## Y2Cr2O7 (space group I41/a)
r²SCAN+U results
field gradient Vzz (Y): -14.5 ×10²¹ V/m²
field gradient's asymmetry (Y): 0.31
field gradient Vzz (Cr): -6.63 ×10²¹ V/m²
field gradient's asymmetry (Cr): 0.84
quadrupole coupling size (Cr): 24.0 MHz
highest NQR line (Cr): 13.4 MHz

## WTe2 (space group C2/m)
r²SCAN+rVV10 results
field gradient Vzz (W): -17.1 ×10²¹ V/m²
field gradient's asymmetry (W): 0.78

## CeAuPb (space group P63/mmc)
r2SCAN meta-GGA results
field gradient Vzz (Pb): -10.3 ×10²¹ V/m²
field gradient's asymmetry (Pb): 0.02

## Pt$_{2}$B (space group Pnnm)
r2SCAN meta-GGA results
field gradient Vzz (B): 0.69 ×10²¹ V/m²
field gradient's asymmetry (B): 0.39
quadrupole coupling size (B): 0.673 MHz
highest NQR line (B): 0.345 MHz

## CaYbAsCl (space group R3m)
r²SCAN+rVV10 results
field gradient Vzz (Ca): 1.64 ×10²¹ V/m²
field gradient's asymmetry (Ca): 0.00
quadrupole coupling size (Ca): 1.61 MHz
highest NQR line (Ca): 0.346 MHz
field gradient Vzz (As): 4.55 ×10²¹ V/m²
field gradient's asymmetry (As): 0.00

## SrZnNpO$_{5}$ (space group C2/c)
r²SCAN+U results
field gradient Vzz (Sr): 12.3 ×10²¹ V/m²
field gradient's asymmetry (Sr): 0.25
quadrupole coupling size (Sr): 91.0 MHz
highest NQR line (Sr): 15.1 MHz
field gradient Vzz (Zn): 3.78 ×10²¹ V/m²
field gradient's asymmetry (Zn): 0.35

## CaCo$_{2}$GeN (space group Cmcm)
r2SCAN meta-GGA results
field gradient Vzz (Ca): -1.29 ×10²¹ V/m²
field gradient's asymmetry (Ca): 0.68
quadrupole coupling size (Ca): 1.27 MHz
highest NQR line (Ca): 0.259 MHz
field gradient Vzz (Co): 5.67 ×10²¹ V/m²
field gradient's asymmetry (Co): 0.27

## Ba$_{2}$PdZn (space group R3m)
r²SCAN+rVV10 results
field gradient Vzz (Pd): 7.80 ×10²¹ V/m²
field gradient's asymmetry (Pd): 0.00
quadrupole coupling size (Pd): 125 MHz
highest NQR line (Pd): 37.4 MHz
field gradient Vzz (Zn): 7.40 ×10²¹ V/m²
field gradient's asymmetry (Zn): 0.00

## LiHSO$_{4}$ (space group P2$_{1}$/c)
r²SCAN+rVV10 results
field gradient Vzz (Li): 0.054 ×10²¹ V/m²
field gradient's asymmetry (Li): 0.73
quadrupole coupling size (Li): 0.052 MHz
highest NQR line (Li): 0.028 MHz
field gradient Vzz (H): 2.63 ×10²¹ V/m²
field gradient's asymmetry (H): 0.16

## Ba2Fe2OS2F2 (space group I4/mmm)
r2SCAN meta-GGA results
field gradient Vzz (Ba): -3.68 ×10²¹ V/m²
field gradient's asymmetry (Ba): 0.02
quadrupole coupling size (Ba): 21.0 MHz
highest NQR line (Ba): 10.5 MHz
field gradient Vzz (Fe): 9.71 ×10²¹ V/m²
field gradient's asymmetry (Fe): 0.03

## Zr3Ti4 (space group P63/m)
r2SCAN meta-GGA results
field gradient Vzz (Zr): 7.63 ×10²¹ V/m²
field gradient's asymmetry (Zr): 0.12
quadrupole coupling size (Zr): 32.5 MHz
highest NQR line (Zr): 9.71 MHz

## CsEu(BH4)3 (space group P21212)
r2SCAN meta-GGA results
field gradient Vzz (Cs): 2.80 ×10²¹ V/m²
field gradient's asymmetry (Cs): 0.60
quadrupole coupling size (Cs): 0.232 MHz
highest NQR line (Cs): 0.048 MHz
field gradient Vzz (Eu): 2.34 ×10²¹ V/m²
field gradient's asymmetry (Eu): 0.44

## RbKAu$_{4}$As$_{2}$ (space group I-4)
r²SCAN+rVV10 results
field gradient Vzz (Rb): 3.71 ×10²¹ V/m²
field gradient's asymmetry (Rb): 0.00
quadrupole coupling size (Rb): 12.0 MHz
highest NQR line (Rb): 5.98 MHz
field gradient Vzz (K): 1.30 ×10²¹ V/m²
field gradient's asymmetry (K): 0.00

## LaRuGa$_{3}$ (space group Pm-3m)
r2SCAN meta-GGA results
field gradient Vzz (La): 13.1 ×10²¹ V/m²
field gradient's asymmetry (La): 0.00
quadrupole coupling size (La): 65.3 MHz
highest NQR line (La): 14.0 MHz
field gradient Vzz (Ru): 2.38 ×10²¹ V/m²
field gradient's asymmetry (Ru): 0.00

## NaHgBrF$_{2}$ (space group P2$_{1}$/m)
r²SCAN+rVV10 results
field gradient Vzz (Na): 1.60 ×10²¹ V/m²
field gradient's asymmetry (Na): 0.73
quadrupole coupling size (Na): 4.03 MHz
highest NQR line (Na): 2.19 MHz
field gradient Vzz (Br): 38.7 ×10²¹ V/m²
field gradient's asymmetry (Br): 0.08

## V$_{2}$O$_{3}$F (space group Amm2)
r²SCAN+U results
field gradient Vzz (F): -7.82 ×10²¹ V/m²
field gradient's asymmetry (F): 0.52

## Sc2HfRu2 (space group Cmmm)
r2SCAN meta-GGA results
field gradient Vzz (Sc): 1.37 ×10²¹ V/m²
field gradient's asymmetry (Sc): 0.42
quadrupole coupling size (Sc): 7.26 MHz
highest NQR line (Sc): 1.53 MHz
field gradient Vzz (Hf): -5.77 ×10²¹ V/m²
field gradient's asymmetry (Hf): 0.11

## La$_{8}$P$_{3}$OS$_{4}$ (space group R-3m)
r²SCAN+rVV10 results
field gradient Vzz (P): -0.45 ×10²¹ V/m²
field gradient's asymmetry (P): 0.46
field gradient Vzz (O): 0.34 ×10²¹ V/m²
field gradient's asymmetry (O): 0.00
quadrupole coupling size (O): 0.208 MHz
highest NQR line (O): 0.062 MHz

## CsRb$_{2}$OCl (space group Amm2)
r²SCAN+rVV10 results
field gradient Vzz (Cs): -27.6 ×10²¹ V/m²
field gradient's asymmetry (Cs): 0.21
quadrupole coupling size (Cs): 2.29 MHz
highest NQR line (Cs): 0.488 MHz
field gradient Vzz (O): -1.44 ×10²¹ V/m²
field gradient's asymmetry (O): 0.22

## AgAu$_{4}$Sn (space group C2/m)
r2SCAN meta-GGA results
field gradient Vzz (Ag): 3.38 ×10²¹ V/m²
field gradient's asymmetry (Ag): 0.04
field gradient Vzz (Sn): -3.62 ×10²¹ V/m²
field gradient's asymmetry (Sn): 0.56

## Cu$_{2}$PdF$_{8}$ (space group P2$_{1}$/c)
r²SCAN+U results
field gradient Vzz (Cu): -23.0 ×10²¹ V/m²
field gradient's asymmetry (Cu): 0.14
quadrupole coupling size (Cu): 122 MHz
highest NQR line (Cu): 61.4 MHz

## tetragonal La2CuAgAs2O2 (space group P-4m2, #115)
r2SCAN meta-GGA results
field gradient Vzz (La): 9.74 ×10²¹ V/m²
field gradient's asymmetry (La): 0.01
quadrupole coupling size (La): 48.5 MHz
highest NQR line (La): 10.4 MHz
field gradient Vzz (Cu): 0.95 ×10²¹ V/m²
field gradient's asymmetry (Cu): 0.00

## tetragonal TbCu2Ge2 (space group I4/mmm)
r2SCAN meta-GGA results
field gradient Vzz (Cu): -0.92 ×10²¹ V/m²
field gradient's asymmetry (Cu): 0.00
quadrupole coupling size (Cu): 4.91 MHz
highest NQR line (Cu): 2.46 MHz
field gradient Vzz (Ge): 5.75 ×10²¹ V/m²
field gradient's asymmetry (Ge): 0.00

## HfNi$_{2}$Zn (space group P6$_{3}$/mmc)
r2SCAN meta-GGA results
field gradient Vzz (Hf): -13.0 ×10²¹ V/m²
field gradient's asymmetry (Hf): 0.00
quadrupole coupling size (Hf): 1059 MHz
highest NQR line (Hf): 227 MHz
field gradient Vzz (Ni): -4.37 ×10²¹ V/m²
field gradient's asymmetry (Ni): 0.00

## Y4N2SeS2 (space group C2/m)
r2SCAN meta-GGA results
field gradient Vzz (N): -2.06 ×10²¹ V/m²
field gradient's asymmetry (N): 0.11
quadrupole coupling size (N): 1.02 MHz
highest NQR line (N): 0.791 MHz
field gradient Vzz (Se): 6.29 ×10²¹ V/m²
field gradient's asymmetry (Se): 0.75

## Sr$_{2}$FeO$_{3}$S (space group P4/nmm)
r2SCAN meta-GGA results
field gradient Vzz (Fe): -1.63 ×10²¹ V/m²
field gradient's asymmetry (Fe): 0.00
field gradient Vzz (S): 13.9 ×10²¹ V/m²
field gradient's asymmetry (S): 0.00
quadrupole coupling size (S): 23.4 MHz
highest NQR line (S): 11.7 MHz

## BiO$_{2}$ (space group I4$_{1}$/amd)
r2SCAN meta-GGA results
field gradient Vzz (Bi): 3.59 ×10²¹ V/m²
field gradient's asymmetry (Bi): 0.00
quadrupole coupling size (Bi): 36.7 MHz
highest NQR line (Bi): 6.11 MHz
field gradient Vzz (O): -10.6 ×10²¹ V/m²
field gradient's asymmetry (O): 0.17

## La$_{3}$AgSiSe$_{7}$ (space group P6$_{3}$)
r2SCAN meta-GGA results
field gradient Vzz (Si): -0.86 ×10²¹ V/m²
field gradient's asymmetry (Si): 0.00

## TlSbTe$_{2}$ (space group R-3m)
r²SCAN+rVV10 results
field gradient Vzz (Te): -1.40 ×10²¹ V/m²
field gradient's asymmetry (Te): 0.00

## La$_{2}$OTe$_{2}$ (space group Ibam)
r²SCAN+rVV10 results
field gradient Vzz (La): 16.9 ×10²¹ V/m²
field gradient's asymmetry (La): 0.45
quadrupole coupling size (La): 84.3 MHz
highest NQR line (La): 17.7 MHz
field gradient Vzz (O): 1.01 ×10²¹ V/m²
field gradient's asymmetry (O): 0.19

## CoRh$_{3}$Sb$_{4}$ (space group Pm)
r2SCAN meta-GGA results
field gradient Vzz (Co): -0.92 ×10²¹ V/m²
field gradient's asymmetry (Co): 0.67
quadrupole coupling size (Co): 9.38 MHz
highest NQR line (Co): 1.91 MHz

## Ba$_{2}$Pd$_{3}$Ge$_{5}$ (space group Ibam)
r2SCAN meta-GGA results
field gradient Vzz (Ba): 2.54 ×10²¹ V/m²
field gradient's asymmetry (Ba): 0.75
quadrupole coupling size (Ba): 14.5 MHz
highest NQR line (Ba): 7.90 MHz